Relaxed structures from a DFT study of interstitial Si in MgZnO2 (Pmc21)

They can include metastable forms and reference structures, such as a clean host or a free molecule. Learned potentials proposed many of the starting structures, and made any amorphous part.

A periodic cell (Mg16O32SiZn16, charge +4), relaxed in r2SCAN with forces of up to 0.24 eV/Å left:
65
Lattice="-6.5291 5.614 5.1527 -6.5291 5.614 -5.1527 -6.5291 -5.614 5.1527" pbc="T T T"
Mg -9.719 4.724 -2.56
O -7.817 3.981 -2.198
O -5.241 3.98 -2.189
O -9.775 6.578 -1.931
Si -6.531 4.789 -1.552
Zn -11.147 9.406 -0.313
Mg -6.532 0.962 0.013
Zn -11.458 3.758 0.018
Mg -9.863 6.677 0.032
Mg -9.836 0.994 0.066
Mg -3.222 0.994 0.066
O -6.529 4.663 0.113
O -11.47 1.881 0.644
O -8.164 1.869 0.56
O -4.897 1.866 0.56
Zn -8.313 3.744 0.584
Zn -4.74 3.74 0.574
O -13.059 4.729 0.637
O -9.872 4.813 0.617
O -11.555 7.694 0.688
Mg -13.055 8.96 1.396
Mg -6.529 -0.953 2.62
Mg -9.87 -0.891 2.596
Zn -8.168 1.755 2.564
Zn -4.892 1.759 2.564
Zn -14.701 1.925 2.617
Zn -11.42 1.924 2.616
Mg -13.06 4.687 2.596
Mg -16.197 4.756 2.573
Mg -9.924 4.757 2.578
Zn -14.758 7.447 2.736
Zn -11.365 7.438 2.731
O -8.238 3.762 2.859
O -4.821 3.762 2.864
Mg -6.529 4.682 3.046
O -8.231 -1.786 3.2
O -4.827 -1.786 3.2
O -6.529 0.943 3.208
O -9.816 0.965 3.222
O -14.66 3.777 3.214
O -11.461 3.775 3.213
O -13.062 6.623 3.171
O -16.344 6.585 3.251
O -9.774 6.587 3.252
O -13.06 0.789 3.356
Zn -8.436 3.795 4.84
Mg -6.529 -4.601 5.078
Mg -6.529 0.926 5.147
O -6.529 4.621 5.091
Zn -8.128 -1.858 5.17
Mg -9.724 1.066 5.185
Zn -14.658 3.806 5.197
Zn -11.461 3.804 5.196
Mg -13.059 1.119 5.521
O -8.118 -3.734 5.797
O -9.715 -0.8 5.765
O -14.771 1.935 5.779
O -11.347 1.934 5.779
O -8.031 2.083 5.841
O -16.326 4.734 5.771
O -13.059 4.74 5.81
O -9.792 4.734 5.768
Zn -14.739 1.981 7.754
Zn -11.378 1.981 7.754
O -13.058 1.004 8.137

A periodic cell (Mg16O32SiZn16), relaxed in r2SCAN with forces of up to 0.28 eV/Å left:
65
Lattice="-6.5291 5.614 5.1527 -6.5291 5.614 -5.1527 -6.5291 -5.614 5.1527" pbc="T T T"
Mg -6.525 4.671 -2.625
O -8.162 3.884 -2.004
O -9.824 6.552 -2.024
O -4.983 3.732 -1.927
Mg -3.274 0.948 -0.094
Mg -9.858 6.507 -0.052
Mg -9.878 1.009 0.007
Mg -6.444 1.008 0.005
Zn -11.303 3.718 0.031
Zn -5.019 3.72 0.031
Zn -11.383 9.401 0.029
Zn -8.164 3.613 0.082
Mg -13.084 6.728 0.06
O -13.042 4.762 0.371
O -11.504 1.882 0.606
O -4.82 1.883 0.605
O -11.401 7.523 0.585
O -13.044 10.341 0.564
O -9.821 4.741 0.665
O -6.504 4.738 0.666
O -10 -0.798 0.949
O -8.16 0.731 0.887
Si -8.161 -0.934 0.953
O -6.322 -0.797 0.952
Zn -14.69 1.61 2.371
Mg -13.008 4.727 2.413
Mg -3.269 -0.942 2.528
Zn -8.161 2.007 2.476
O -14.69 3.657 2.531
O -8.159 -1.601 2.565
Zn -11.413 1.947 2.582
Zn -4.912 1.948 2.581
Mg -9.782 4.695 2.605
Mg -6.542 4.696 2.606
Zn -11.413 7.519 2.555
Zn -14.692 7.576 2.767
Mg -9.959 -0.8 2.954
Mg -6.361 -0.8 2.959
O -13.029 0.936 3.131
O -9.756 6.615 3.11
O -4.809 -1.883 3.226
O -11.474 3.833 3.183
O -8.161 3.829 3.248
O -4.849 3.834 3.183
O -16.353 6.514 3.179
O -13.029 6.514 3.177
O -9.79 1.109 3.281
O -6.533 1.109 3.282
Zn -14.689 3.277 4.429
Mg -6.521 -4.665 5.058
Mg -12.996 0.893 5.103
Mg -9.769 1.115 5.213
Zn -11.471 3.788 5.183
Zn -8.162 3.762 5.206
Zn -8.162 -1.883 5.497
O -9.811 -0.851 5.525
O -8.162 -3.794 5.567
O -14.693 1.662 5.56
O -11.453 1.91 5.738
O -9.809 4.727 5.718
O -8.162 1.922 5.908
Zn -14.693 1.89 7.52
Mg -9.844 -0.887 7.567
Zn -11.44 1.905 7.708
O -13.098 1.003 8.262

A periodic cell (Mg16O32SiZn16, atomic moments summing to 1.1 μB), relaxed in r2SCAN with forces of up to 0.20 eV/Å left:
65
Lattice="-6.5291 5.614 5.1527 -6.5291 5.614 -5.1527 -6.5291 -5.614 5.1527" pbc="T T T"
Mg -6.525 4.109 -3.04
Mg -9.735 4.681 -2.543
O -8.136 3.673 -2.016
O -4.918 3.663 -2.013
O -9.837 6.564 -2.004
Mg -6.53 0.951 -0.05
Zn -11.232 9.252 -0.083
Mg -9.771 0.942 0.03
Mg -3.288 0.939 0.031
Zn -11.41 3.848 0.009
Zn -8.054 3.78 -0.01
Zn -5.002 3.777 -0.009
Mg -13.059 6.588 0.008
Mg -9.709 6.605 -0.03
Mg -13.055 0.893 0.143
O -13.06 10.045 0.072
O -11.375 1.946 0.507
O -8.142 1.862 0.535
O -4.918 1.859 0.535
O -9.725 4.735 0.538
O -13.059 4.725 0.628
O -11.39 7.428 0.613
O -6.527 4.565 0.946
O -13.02 0.373 2.084
Zn -8.126 1.841 2.498
Zn -4.944 1.842 2.498
Zn -14.945 2.1 2.475
Zn -11.182 2.099 2.469
Mg -9.738 4.736 2.494
Mg -9.856 -0.933 2.611
Mg -6.531 -0.904 2.56
Mg -13.061 4.667 2.587
Zn -14.749 7.394 2.601
Zn -11.368 7.387 2.602
Mg -6.531 4.52 3.001
O -9.762 0.95 3.149
O -8.282 3.671 3.127
O -4.779 3.672 3.127
O -13.06 6.542 3.145
O -8.17 -1.74 3.196
O -4.891 -1.738 3.194
O -6.534 0.946 3.196
O -14.764 3.919 3.171
O -11.357 3.917 3.17
O -16.355 6.52 3.241
O -9.761 6.517 3.241
Si -13.068 1.09 3.538
Mg -9.878 0.989 5.123
Zn -8.358 3.637 5.07
Zn -8.176 -1.772 5.164
Zn -14.677 3.738 5.163
Zn -11.444 3.734 5.162
O -8.21 -3.676 5.669
O -9.86 -0.881 5.692
O -13.06 4.714 5.745
O -8.198 1.813 5.765
O -16.317 4.701 5.802
O -9.803 4.699 5.801
O -14.732 1.938 5.949
O -11.383 1.936 5.951
Mg -13.058 0.899 6.113
Mg -9.853 -0.874 7.648
Zn -14.764 1.996 7.941
Zn -11.353 1.998 7.942
O -13.058 0.944 8.277

A periodic cell (Mg16O32SiZn16, charge +3, atomic moments summing to 0.5 μB), relaxed in r2SCAN with forces of up to 0.17 eV/Å left:
65
Lattice="-6.5291 5.614 5.1527 -6.5291 5.614 -5.1527 -6.5291 -5.614 5.1527" pbc="T T T"
Mg -9.719 4.721 -2.552
O -7.815 3.993 -2.204
O -5.244 3.994 -2.2
O -9.775 6.575 -1.927
Si -6.531 4.801 -1.555
Zn -11.144 9.406 -0.315
Mg -6.53 0.961 0.018
Zn -11.457 3.756 0.017
Mg -9.866 6.679 0.035
Mg -9.839 0.991 0.066
Mg -3.221 0.992 0.066
O -6.531 4.681 0.11
O -11.472 1.879 0.642
O -8.167 1.862 0.559
O -4.893 1.863 0.558
Zn -8.31 3.745 0.575
Zn -4.75 3.745 0.566
O -13.058 4.726 0.64
O -9.879 4.816 0.615
O -11.556 7.692 0.689
Mg -13.057 8.961 1.392
Mg -6.529 -0.954 2.619
Mg -9.87 -0.893 2.602
Zn -8.165 1.76 2.564
Zn -4.895 1.763 2.563
Zn -14.707 1.921 2.614
Zn -11.413 1.92 2.614
Mg -13.059 4.683 2.597
Mg -16.195 4.754 2.57
Mg -9.924 4.755 2.573
Zn -14.754 7.443 2.742
Zn -11.365 7.44 2.74
O -8.238 3.764 2.853
O -4.821 3.764 2.855
Mg -6.53 4.683 3.039
O -8.227 -1.787 3.198
O -4.83 -1.787 3.197
O -6.529 0.934 3.211
O -9.815 0.961 3.227
O -14.659 3.773 3.214
O -11.459 3.773 3.213
O -13.059 6.606 3.182
O -16.349 6.575 3.254
O -9.768 6.577 3.254
O -13.06 0.804 3.357
Zn -8.442 3.791 4.837
Mg -6.529 -4.605 5.076
O -6.53 4.621 5.088
Zn -8.129 -1.859 5.17
Mg -6.529 0.924 5.151
Mg -9.721 1.066 5.188
Zn -14.664 3.812 5.198
Zn -11.454 3.81 5.197
Mg -13.059 1.128 5.51
O -8.116 -3.736 5.795
O -9.71 -0.799 5.764
O -14.771 1.938 5.778
O -11.346 1.937 5.778
O -8.031 2.078 5.842
O -16.325 4.738 5.781
O -13.058 4.737 5.811
O -9.792 4.738 5.779
Zn -14.739 1.977 7.756
Zn -11.377 1.977 7.756
O -13.059 1.005 8.149

A periodic cell (Mg16O32SiZn16, charge +4), relaxed in r2SCAN with forces of up to 0.28 eV/Å left:
65
Lattice="-6.5291 5.614 5.1527 -6.5291 5.614 -5.1527 -6.5291 -5.614 5.1527" pbc="T T T"
Mg -6.577 4.63 -2.5
O -9.773 6.161 -2.125
O -4.947 3.711 -1.852
O -8.332 3.828 -1.807
Si -9.725 4.639 -1.501
Mg -3.136 1.186 -0.339
Mg -13.06 6.61 0.035
Mg -13.028 0.929 0.093
Mg -9.76 0.891 0.073
Mg -6.537 0.917 0.067
Zn -4.831 3.693 0.125
Zn -11.393 9.405 0.122
O -9.807 4.69 0.156
Zn -7.943 3.611 0.36
O -13.062 4.74 0.622
O -11.459 7.509 0.623
O -4.782 1.665 0.721
O -11.375 1.787 0.659
O -8.143 1.781 0.693
Zn -11.505 3.655 0.653
O -6.441 4.67 0.729
Mg -9.766 6.637 0.721
O -13.077 10.284 0.691
Mg -4.41 -0.234 1.468
Zn -11.399 1.658 2.643
Zn -14.65 1.832 2.612
Mg -13.145 4.703 2.606
Zn -14.723 7.469 2.618
Zn -11.575 7.525 2.593
Mg -9.804 -1.021 2.683
Zn -8.148 1.777 2.689
Mg -16.276 4.656 2.684
Mg -6.454 4.708 2.704
Mg -6.555 -1.041 2.809
Zn -4.957 2.005 2.761
O -9.758 6.56 2.818
O -11.473 3.689 2.919
O -4.555 -1.675 3.022
O -8.071 3.696 3.124
Mg -9.764 4.607 3.099
O -13.073 0.864 3.244
O -6.438 0.857 3.213
O -8.174 -1.925 3.294
O -9.758 0.853 3.29
O -14.668 3.692 3.26
O -4.838 3.789 3.287
O -16.287 6.536 3.262
O -13.103 6.542 3.273
Zn -11.548 3.505 4.903
O -9.871 4.78 5.127
Mg -13.012 0.889 5.196
Mg -9.756 0.906 5.249
Zn -14.633 3.739 5.237
Zn -8.132 3.741 5.184
Zn -8.164 -1.87 5.281
O -8.139 -3.764 5.785
O -11.397 1.83 5.782
O -14.577 1.867 5.774
O -8.158 1.899 5.818
O -9.778 -0.956 5.874
O -16.249 4.652 5.867
O -12.806 4.681 5.935
Zn -14.476 1.909 7.733
Zn -11.321 1.853 7.751
O -12.946 0.974 8.428

A periodic cell (Mg16O32SiZn16, charge +2), relaxed in r2SCAN with forces of up to 0.16 eV/Å left:
65
Lattice="-6.5291 5.614 5.1527 -6.5291 5.614 -5.1527 -6.5291 -5.614 5.1527" pbc="T T T"
Mg -6.522 4.716 -2.729
O -8.165 3.594 -2.596
O -9.804 6.504 -1.962
O -5.029 3.785 -1.92
Zn -8.035 2.907 -0.782
Mg -6.436 0.746 0.024
Mg -9.906 0.773 -0.005
Mg -3.264 1.111 0.047
Mg -9.815 6.687 0.005
Zn -11.421 9.272 0.011
Mg -13.079 1.129 0.061
Zn -11.32 3.781 0.059
Zn -5.025 3.788 0.065
O -13.076 10.37 0.353
O -8.173 1.382 0.5
O -11.376 1.905 0.603
O -4.966 1.901 0.591
O -13.008 4.675 0.597
O -11.492 7.443 0.627
O -9.663 4.923 0.893
Si -8.117 4.256 0.959
O -6.609 4.989 0.957
Zn -14.738 7.117 2.299
Mg -3.287 -0.914 2.448
Zn -8.176 1.652 2.455
Mg -9.85 -1.011 2.639
Mg -6.502 -1.024 2.639
Zn -11.431 1.868 2.573
Zn -4.91 1.856 2.565
O -8.154 3.769 2.594
Mg -13.064 4.625 2.56
Zn -11.475 7.517 2.608
Zn -14.712 1.906 2.664
Mg -9.882 4.781 2.952
Mg -6.447 4.799 3.025
O -9.834 0.891 3.13
O -6.514 0.882 3.12
O -8.18 -1.821 3.213
O -4.796 -1.829 3.235
O -13.075 0.901 3.183
O -11.462 3.73 3.184
O -4.882 3.705 3.194
O -14.702 3.79 3.203
O -16.349 6.475 3.166
O -13.096 6.52 3.192
O -9.812 6.684 3.256
Mg -9.849 0.889 5.067
Mg -6.498 0.89 5.061
Zn -8.175 -1.833 5.176
Mg -13.052 1.101 5.154
Zn -11.432 3.673 5.157
Zn -14.713 3.812 5.196
O -8.172 1.747 5.532
Zn -8.171 3.666 5.54
O -9.792 4.756 5.539
O -9.866 -0.944 5.743
O -14.706 1.916 5.742
O -8.178 -3.678 5.848
O -11.373 1.848 5.773
O -16.408 4.579 5.836
O -13.002 4.553 5.836
Mg -9.82 -1.017 7.703
Zn -14.7 1.938 7.721
Zn -11.406 1.906 7.753
O -13.065 1.097 8.431

A periodic cell (Mg16O32SiZn16, charge +2), relaxed in r2SCAN with forces of up to 0.17 eV/Å left:
65
Lattice="-6.5291 5.614 5.1527 -6.5291 5.614 -5.1527 -6.5291 -5.614 5.1527" pbc="T T T"
Mg -6.54 4.583 -2.658
Mg -9.835 4.614 -2.539
O -8.179 3.651 -2.137
O -4.918 3.677 -2.09
O -9.757 6.477 -1.96
Mg -9.753 1.049 -0.099
Mg -3.359 1.011 -0.102
Zn -8.106 3.715 -0.133
Zn -5.002 3.675 -0.125
Mg -6.552 0.911 0.016
Zn -11.31 3.727 0.004
Mg -9.867 6.539 0.016
O -6.553 4.68 0.523
O -11.377 7.727 0.482
O -13.054 10.194 0.475
O -11.42 1.848 0.555
O -4.964 1.837 0.615
O -8.134 1.878 0.613
O -9.657 4.636 0.563
O -12.349 5.211 0.838
Zn -11.482 7.39 2.421
Zn -8.306 1.75 2.519
Zn -4.7 1.825 2.499
Zn -14.679 1.854 2.523
Mg -9.753 4.551 2.512
Mg -6.51 4.651 2.457
Zn -14.64 7.369 2.543
Mg -6.581 -1.125 2.551
Mg -9.805 -1.009 2.562
Zn -11.432 1.788 2.554
Mg -12.955 4.655 2.658
O -8.241 -2.029 3.007
O -13.074 0.843 3.069
O -14.656 3.742 3.11
O -9.834 6.418 3.098
O -16.326 6.485 3.085
O -4.926 -1.922 3.189
O -9.823 0.837 3.235
O -11.354 3.65 3.171
O -13.049 6.519 3.244
O -8.019 3.582 3.296
O -5.009 3.625 3.256
O -6.595 0.757 3.531
Mg -6.439 2.583 4.539
Zn -8.315 -1.893 5.025
Mg -6.537 -4.635 5.106
Si -7.074 0.077 5.07
Mg -13.073 0.924 5.052
Zn -14.632 3.698 5.118
Zn -11.461 3.679 5.134
Zn -8.343 4.194 5.127
Mg -9.846 0.816 5.198
Zn -17.634 3.971 5.239
O -7.884 1.485 5.632
O -14.702 1.821 5.64
O -8.217 -3.763 5.665
O -11.431 1.818 5.717
O -9.997 -1.046 5.786
O -13.037 4.671 5.767
O -9.938 4.778 5.8
O -16.116 4.87 5.767
Zn -14.73 1.74 7.616
Mg -9.826 -1.039 7.719
Zn -11.467 1.824 7.696
O -13.079 0.848 8.299

A periodic cell (Mg16O32SiZn16), relaxed in r2SCAN with forces of up to 0.22 eV/Å left:
65
Lattice="-6.5291 5.614 5.1527 -6.5291 5.614 -5.1527 -6.5291 -5.614 5.1527" pbc="T T T"
Mg -9.694 4.669 -2.59
Mg -6.437 4.715 -2.553
O -4.855 3.676 -2.02
O -9.749 6.545 -2.022
O -8.054 3.983 -1.753
Mg -9.743 0.95 -0.091
Mg -9.786 6.507 -0.059
Zn -11.455 9.291 -0.06
Mg -6.548 1.046 -0.024
Mg -3.232 1.03 -0.018
Zn -5.057 3.771 -0.031
Mg -13.026 0.916 0.075
Zn -11.325 3.74 0.073
Zn -8.191 3.758 0.15
O -4.883 1.93 0.536
O -11.428 7.412 0.533
O -11.357 1.822 0.581
O -12.976 4.602 0.589
O -12.975 10.311 0.641
O -8.192 1.857 0.675
O -9.78 4.719 0.744
O -6.593 4.715 0.725
Mg -9.709 -1.323 2.282
Mg -6.404 -0.978 2.388
Zn -4.843 1.841 2.525
Mg -13.063 4.669 2.546
Zn -11.421 7.403 2.521
Zn -14.389 7.865 2.456
Zn -11.365 1.826 2.57
Zn -14.646 1.895 2.577
Zn -8.136 1.795 2.669
Mg -9.756 4.613 2.702
Mg -6.57 4.569 2.673
O -7.94 -2.073 2.764
O -14.735 3.802 3.048
O -9.844 0.506 3.118
O -6.449 0.853 3.073
O -11.423 3.699 3.138
O -4.896 3.707 3.123
O -16.367 6.675 3.075
O -4.815 -1.767 3.238
O -12.985 0.961 3.202
O -9.789 6.514 3.173
O -13.089 6.57 3.156
O -8.172 3.636 3.348
Si -9.312 -0.17 4.596
Zn -7.987 -2.008 4.857
Mg -6.479 0.817 5.049
Zn -14.621 3.694 5.045
O -8.418 1.117 5.063
Zn -11.434 3.879 5.097
Mg -12.985 0.949 5.188
Zn -8.133 3.628 5.424
O -16.306 4.65 5.535
O -14.697 1.81 5.604
O -13.086 4.795 5.596
O -8.101 -3.737 5.724
O -9.814 4.789 5.738
O -10.43 -0.297 5.816
O -11.677 2.168 5.978
Mg -9.873 1.625 6.289
Zn -14.67 1.663 7.571
Mg -9.867 -0.88 7.75
Zn -11.692 1.992 7.997
O -13.117 0.809 8.434

A periodic cell (Mg16O32SiZn16), relaxed in r2SCAN with forces of up to 0.30 eV/Å left:
65
Lattice="-6.5291 5.614 5.1527 -6.5291 5.614 -5.1527 -6.5291 -5.614 5.1527" pbc="T T T"
O -6.864 4.869 -4.446
Mg -9.795 4.661 -2.564
Mg -6.478 4.626 -2.518
O -8.189 3.699 -2.035
O -9.733 6.526 -1.912
O -4.921 3.675 -1.767
Zn -8.183 3.605 -0.08
Mg -6.534 0.853 0.021
Mg -3.188 0.925 0.04
Zn -11.343 3.782 -0.011
Mg -9.824 0.861 0.13
Mg -13.055 1.044 0.088
Mg -9.522 6.474 0.071
Mg -12.824 6.688 0.09
Zn -4.903 3.675 0.225
O -6.62 4.716 0.269
O -4.878 1.699 0.57
O -8.149 1.774 0.641
O -11.39 1.931 0.577
O -12.901 4.801 0.609
O -9.698 4.631 0.682
O -11.055 7.523 0.851
O -10.362 -0.756 1.184
Mg -6.685 4.888 2.156
O -5.018 3.856 2.391
Zn -14.633 1.839 2.549
Zn -11.309 1.895 2.543
Mg -6.52 -0.945 2.586
Zn -8.028 1.884 2.626
Zn -4.821 1.878 2.555
Mg -12.943 4.657 2.56
Mg -9.703 4.621 2.656
Zn -14.648 7.417 2.651
Zn -11.311 7.443 2.866
O -14.58 3.744 2.993
Mg -9.825 -0.902 3.06
O -12.951 0.953 3.084
O -4.885 -1.869 3.164
O -8.113 -1.844 3.225
O -11.347 3.752 3.22
O -7.958 3.795 3.234
O -12.999 6.496 3.212
O -9.642 6.479 3.245
O -6.411 0.931 3.255
O -9.685 1.063 3.285
O -16.27 6.437 3.275
Zn -5.905 3.966 4.351
Mg -12.854 0.962 5.008
Zn -14.701 3.514 5.025
Zn -8 -1.791 5.217
Mg -9.656 1.043 5.225
Zn -11.491 3.712 5.2
Zn -8.309 3.726 5.295
Si -17.019 3.47 5.42
O -9.687 -0.855 5.604
O -8.163 -3.662 5.738
O -13.172 4.59 5.748
O -11.317 1.843 5.818
O -8.003 1.873 5.809
O -9.897 4.684 5.79
O -14.404 1.668 5.861
Mg -9.738 -0.985 7.621
Zn -11.359 1.835 7.815
Zn -14.589 1.915 7.801
O -12.972 0.864 8.421

A periodic cell (Mg16O32SiZn16, charge +4), relaxed in r2SCAN with forces of up to 0.21 eV/Å left:
65
Lattice="-6.5291 5.614 5.1527 -6.5291 5.614 -5.1527 -6.5291 -5.614 5.1527" pbc="T T T"
Mg -6.519 4.645 -2.537
Mg -9.743 4.681 -2.53
O -8.128 3.789 -1.909
O -4.764 3.901 -1.879
O -9.702 6.53 -1.883
Zn -11.38 3.914 0.044
Zn -11.558 9.265 -0.013
Mg -6.435 0.861 0.104
Mg -3.2 0.915 0.08
Zn -8.128 3.796 0.086
Mg -13.092 6.558 0.053
Mg -9.786 6.593 0.086
Zn -4.945 3.558 0.161
O -11.458 1.885 0.317
Mg -9.753 0.959 0.506
O -8.06 1.87 0.513
O -13.057 4.708 0.64
O -6.422 4.712 0.612
O -4.821 1.777 0.69
O -9.738 4.719 0.689
O -11.46 7.47 0.702
O -13.086 10.255 0.667
Mg -9.65 -1.234 2.21
Zn -11.538 2.065 2.303
O -9.857 0.787 2.529
Mg -6.484 -0.971 2.642
Zn -14.621 1.829 2.635
Zn -8.118 1.827 2.584
Mg -6.515 4.574 2.586
Mg -12.994 4.684 2.592
Mg -9.738 4.668 2.648
Zn -4.845 1.773 2.679
O -16.317 6.506 2.709
Zn -11.357 7.488 2.679
Zn -14.486 7.561 2.949
O -8.123 -1.888 3.188
O -4.83 -1.823 3.211
O -6.533 0.9 3.241
O -14.562 3.705 3.164
O -11.379 3.741 3.179
O -8.142 3.671 3.215
O -4.913 3.672 3.17
O -12.796 0.887 3.33
Mg -16.281 4.548 3.254
O -12.962 6.514 3.282
O -9.761 6.533 3.27
Mg -10.931 0.184 4.018
Zn -14.462 3.663 5.122
Zn -11.306 3.716 5.149
Mg -6.598 -4.748 5.154
Zn -8.106 -1.878 5.169
Zn -8.18 3.71 5.172
Mg -13.068 0.996 5.357
O -16.273 4.624 5.364
O -9.761 -0.595 5.587
O -11.066 1.628 5.566
O -8.121 -3.739 5.81
O -14.684 1.884 5.842
O -12.931 4.595 5.824
O -9.744 4.649 5.811
O -8.321 1.739 5.882
Si -9.708 0.931 6.2
Zn -14.675 1.837 7.829
O -13.046 0.833 8.321
Zn -11.498 1.925 8.346

A periodic cell (Mg16O32SiZn16, charge +2), relaxed in r2SCAN with forces of up to 0.16 eV/Å left:
65
Lattice="-6.5291 5.614 5.1527 -6.5291 5.614 -5.1527 -6.5291 -5.614 5.1527" pbc="T T T"
Mg -9.783 4.697 -2.528
Mg -6.557 4.783 -2.474
O -4.949 3.769 -1.984
O -8.167 3.809 -1.923
O -9.804 6.534 -1.897
Mg -9.524 0.827 -0.436
O -11.254 1.761 -0.023
Zn -4.95 3.705 -0.015
Zn -11.445 3.761 -0.027
Mg -13.02 6.572 0.004
Mg -6.537 0.987 0.098
Mg -3.265 0.964 0.065
Zn -8.237 3.733 0.062
Mg -9.853 6.554 0.069
Zn -11.461 9.391 0.105
O -8.239 1.838 0.62
O -13.047 4.686 0.645
O -9.861 -0.762 0.71
O -4.891 1.855 0.65
O -6.567 4.609 0.656
O -9.871 4.668 0.689
O -11.443 7.509 0.663
O -13.075 10.396 0.689
Zn -10.63 1.159 1.785
Zn -14.595 7.622 2.499
Mg -6.608 -0.944 2.649
Zn -14.83 1.95 2.603
Zn -8.041 1.869 2.64
Zn -4.865 1.887 2.632
Mg -6.575 4.536 2.613
Mg -13.219 4.738 2.607
Zn -11.503 7.478 2.634
Mg -9.713 -1.17 2.696
Mg -9.931 4.576 2.661
O -16.273 6.518 2.787
O -4.915 -1.831 3.069
O -8.091 -2.043 3.242
O -6.436 0.912 3.208
O -8.248 3.738 3.206
O -14.81 3.811 3.242
O -9.354 0.625 3.286
O -4.926 3.758 3.265
O -9.916 6.446 3.263
O -13.136 6.558 3.279
O -11.711 3.682 3.353
O -13.253 1.108 3.508
Si -11.845 2.008 3.459
Mg -6.536 -4.676 5.04
O -11.433 1.857 5.113
Zn -8.134 -1.908 5.193
Mg -9.654 0.863 5.22
Zn -14.777 3.739 5.226
Zn -8.134 3.78 5.19
Zn -11.478 3.92 5.457
Mg -13.186 0.908 5.584
O -9.814 -1.028 5.704
O -8.089 1.906 5.718
O -8.111 -3.793 5.794
O -13.172 4.717 5.833
O -9.783 4.7 5.808
O -14.815 1.902 5.853
Mg -9.893 -1.029 7.626
Zn -14.835 1.752 7.814
O -13.077 0.858 8.12
Zn -11.412 1.873 8.103

A periodic cell (Mg16O32SiZn16), relaxed in r2SCAN with forces of up to 0.20 eV/Å left:
65
Lattice="-6.5291 5.614 5.1527 -6.5291 5.614 -5.1527 -6.5291 -5.614 5.1527" pbc="T T T"
O -7.839 3.81 -2.616
O -9.711 6.455 -2.117
O -4.842 3.688 -1.802
Mg -6.375 4.927 -1.73
Mg -9.649 6.462 -0.164
Mg -6.534 0.875 -0.078
Zn -11.451 3.84 -0.094
Mg -9.854 0.908 -0.002
Mg -3.311 0.929 -0.02
Zn -11.367 9.031 0.036
Zn -4.782 3.617 0.143
O -9.733 4.64 0.444
O -11.411 1.985 0.47
Zn -8.156 3.604 0.482
O -13.105 4.691 0.545
O -6.526 4.7 0.468
O -11.294 7.095 0.512
O -8.167 1.719 0.55
O -4.953 1.776 0.626
Si -13.361 9.679 1.072
O -12.678 -0.109 1.48
Mg -3.203 -1.009 2.372
Mg -9.96 4.737 2.406
Zn -14.696 7.393 2.42
Mg -9.888 -1.003 2.494
Mg -6.537 -0.985 2.519
Zn -11.564 1.827 2.471
Zn -14.62 1.869 2.524
Mg -13.121 4.645 2.502
Zn -11.487 7.531 2.459
Zn -8.229 1.68 2.572
Zn -4.882 1.766 2.596
Mg -6.547 4.608 2.609
Mg -16.36 4.66 2.637
O -8.302 3.686 2.744
O -11.487 3.742 3.044
O -8.202 -1.823 3.141
O -4.849 -1.815 3.086
O -9.919 0.865 3.112
O -6.554 0.878 3.143
O -14.732 3.751 3.129
O -13.085 6.515 3.107
O -4.925 3.679 3.171
O -9.875 6.523 3.176
O -16.293 6.551 3.187
O -13.108 1.242 3.601
Zn -8.452 3.851 4.719
Zn -11.573 3.659 5.017
Mg -6.547 -4.557 5.121
Zn -8.216 -1.825 5.123
Mg -9.882 0.91 5.091
Mg -6.552 0.953 5.109
Zn -14.736 3.71 5.104
Mg -13.09 1.102 5.519
O -8.255 1.817 5.577
O -10.024 4.665 5.596
O -8.217 -3.715 5.685
O -16.388 4.62 5.671
O -13.129 4.642 5.711
O -9.816 -0.901 5.83
O -11.38 1.883 5.834
O -14.794 1.893 5.851
Zn -14.812 1.893 7.812
Zn -11.38 1.9 7.796
O -13.074 0.905 8.257

A periodic cell (Mg16O32SiZn16, charge +2), relaxed in r2SCAN with forces of up to 0.13 eV/Å left:
65
Lattice="-6.5291 5.614 5.1527 -6.5291 5.614 -5.1527 -6.5291 -5.614 5.1527" pbc="T T T"
Mg -6.529 4.63 -2.672
O -8.161 3.768 -1.959
O -9.801 6.483 -2.004
O -5.001 3.721 -1.919
Mg -3.26 0.96 -0.091
Zn -8.161 4.132 -0.083
Mg -9.957 0.96 -0.023
Mg -6.367 0.961 -0.023
Zn -11.388 3.717 0.033
Zn -4.936 3.717 0.033
Mg -9.883 6.501 -0.031
Zn -11.361 9.399 0.035
Mg -13.063 6.724 0.07
O -13.044 4.77 0.405
O -13.06 10.324 0.52
O -11.504 1.891 0.617
O -4.819 1.891 0.617
O -11.391 7.529 0.602
O -9.814 4.661 0.671
O -6.509 4.662 0.673
O -8.162 0.963 0.799
Si -8.162 -0.804 0.953
O -9.977 -0.747 0.951
O -6.347 -0.746 0.951
Zn -14.691 1.618 2.398
Mg -13.029 4.719 2.445
O -8.162 -1.531 2.548
Mg -3.264 -0.984 2.481
Zn -11.462 1.924 2.6
Zn -4.862 1.925 2.6
O -14.691 3.643 2.587
Mg -9.803 4.679 2.64
Mg -6.52 4.679 2.641
Zn -11.397 7.513 2.564
Zn -8.161 1.862 2.653
Zn -14.691 7.485 2.65
Mg -9.978 -0.811 2.959
Mg -6.346 -0.811 2.96
O -13.052 0.869 3.149
O -8.162 3.748 3.116
O -9.745 6.604 3.103
O -4.793 -1.893 3.233
O -11.493 3.818 3.194
O -4.829 3.817 3.194
O -16.343 6.532 3.177
O -13.039 6.532 3.177
O -9.837 1.09 3.295
O -6.485 1.09 3.295
Zn -14.691 3.292 4.501
Mg -6.535 -4.655 5.06
Mg -12.97 0.888 5.122
Zn -8.162 3.765 5.105
Mg -9.789 1.11 5.223
Zn -11.493 3.786 5.187
Zn -8.162 -1.881 5.532
O -8.162 -3.786 5.591
O -9.81 -0.843 5.558
O -14.692 1.634 5.56
O -9.794 4.71 5.672
O -11.461 1.916 5.754
O -8.162 1.941 5.837
Zn -14.691 1.929 7.523
Mg -9.824 -0.895 7.597
Zn -11.455 1.9 7.715
O -13.107 0.991 8.255
